First-principles data

Formula  Symmetry  System  Method  Remark  Result
Al2PAs  P3m1  (11-20) surface, 4.0 Å film  HSE06@PBE  -  calculated band gap 2.9 eV
Sn3CuO4  I4mm, tetragonal  nanosheet, 2 layers  LDA  doubtful  vacuum work function 4.8 eV
BiSbSe2Te  R3m, rhombohedral  nanosheet, 2 layers  LDA  doubtful  VBM depth below vacuum 5.0 eV
Ga3P2As(11-20) surface  P3m1, trigonal  7.8 Å film  GGA-PBEsol  -  VBM depth below vacuum 5.2 eV